Crystal & Space group & Case & Method & Remark & Result \\
\hline
cesium potassium palladium germanide CsKPdGe2 & P-6m2 & - & r2SCAN meta-GGA & doubtful & hole conductivity effective mass (directional harmonic mean) 0.486 m0 \\
Rb2YScSe2S2 & P2/m & - & SevenNet-0 (machine-learned potential) & - & polycrystalline shear wave velocity 2.373 km/s; elastic-constant Debye temperature TD 258.4 K \\
vacancy-ordered double perovskite Cs2GeCl6 & - & - & GW (G0W0 from r2SCAN) & - & computed Eg (direct) 5.498 eV \\
scandium carbide ScC2 & P6/mmm & on the lattice of ScB2 & DFT (PBEsol) & - & DOS within ~0.2 eV of EF 0.517 states/eV per atom; average Fermi velocity 5.781 10⁵ m/s \\
Ti8Fe2ZnCd & I4/mmm & +1.5% uniaxial strain along [001], other dimensions held & DFT (PBEsol) & - & computed band-gap energy 0.0 eV \\
SnZrSSe3 & P3m1 & - & rVV10 & without LO-TO splitting & highest-frequency Γ mode without LO–TO splitting 297 cm^-1 \\
Pd7Ni intermetallic & Fm-3m & - & TM & - & computed band-gap energy 0.0 eV \\
chalcopyrite AgInTe2 & - & +1.5% uniaxial strain along [110] & DFT (PBEsol) & - & strain energy per atom 0.922 meV/atom; σ_uniaxial (tensile > 0) 0.597 GPa \\
barium strontium gold germanide BaSrAuGe & R3m & - & DFT (PBEsol) & - & (ρλ)_avg over directions 29.21 10⁻¹⁶ Ω m²; ρλ perpendicular to the c-axis 22.44 10⁻¹⁶ Ω m²; ρ × λ parallel to the c axis 73.69 10⁻¹⁶ Ω m²; Voigt-Reuss-Hill Poisson ratio ν_VRH 0.314 \\
Pt5Ga & Cmmm & - & HSE06 hybrid DFT & - & V/N 15 Å³/atom \\
Sr4Sb2O & I4mm & +1.2% biaxial strain in the (001) plane & HSE06 hybrid DFT & - & computed band-gap energy 1.6 eV \\
AlB2-type CrB2 & P6/mmm & +1.5% shear strain between [1-100] and [11-20] & LAK & - & total magnetic moment per atom 0.7 μB/atom \\
HfCu2 intermetallic & P6/mmm & +2.25% biaxial strain in the (0001) plane & PET-OMat-S (machine-learned potential) & - & strain energy per atom 6.699 meV/atom; mean biaxial stress (tension positive) 3.422 GPa \\
Ca2Co3Pt intermetallic & R-3m & - & DFT-LDA & doubtful & V/N 15 Å³/atom \\
La2Mn2O3Te2 & I4/mmm & -1.6% biaxial strain in the (100) plane & r2SCAN meta-GGA & doubtful: the result may have an error that comes from the set-up or the analysis & largest local spin magnetic moment μ_spin 4.123 Bohr magnetons \\
TiCuPt intermetallic & P63/mmc & - & DFT (PBEsol) & - & ρ × λ parallel to the c axis 6.342 10⁻¹⁶ Ω m² \\
TaPdTe3S & P3m1 & - & r2SCAN+D3(BJ) & - & DOS within ~0.2 eV of EF 0.540 states/eV per atom; Hill shear modulus 19.35 GPa; Young's modulus (Voigt–Reuss–Hill average) 49.56 GPa; Voigt-Reuss-Hill Poisson ratio ν_VRH 0.281 \\
Al3BP3Sb & Amm2 & - & HSE06 hybrid DFT & - & min. optical phonon freq. at Γ (imag. as negative) 91.17 cm^-1 \\
WTaGe2Si2 & Amm2 & - & PET-OMat-S (machine-learned potential) & - & Hill shear modulus 130.2 GPa; Young's modulus (Voigt–Reuss–Hill average) 311.9 GPa; Voigt-Reuss-Hill Poisson ratio ν_VRH 0.197; longitudinal wave speed cL in a polycrystal 5.758 km/s; polycrystalline shear wave velocity 3.536 km/s; elastic-constant Debye temperature TD 470.6 K \\
indium manganese vanadium bromide InMnVBr6 & P312 & - & DFT (PBEsol) & - & stiffness matrix element C13 11.76 GPa; stiffness matrix element C33 15.29 GPa; stiffness matrix element C44 9.58 GPa; Voigt-Reuss-Hill Poisson ratio ν_VRH 0.283; longitudinal wave speed cL in a polycrystal 2.577 km/s; polycrystalline shear wave velocity 1.418 km/s \\
LuNbAl4 intermetallic & F-43m & - & optB88-vdW & - & min. optical phonon freq. at Γ (imag. as negative) 123.0 cm^-1 \\
Sr5Mg & P-6m2 & - & DFT (PBEsol) & - & V/N 48 Å³/atom \\
Zr2Co2Ag intermetallic & Immm & - & r2SCAN meta-GGA & doubtful: the cells may be in different spin or electronic states, so their differences needn't come from the stated change; without LO-TO splitting & highest-frequency Γ mode without LO–TO splitting 305 cm^-1 \\
ordered Na0.75Li0.25Br & Pm-3m & - & r2SCAN meta-GGA & - & elastic-constant Debye temperature TD 239.3 K \\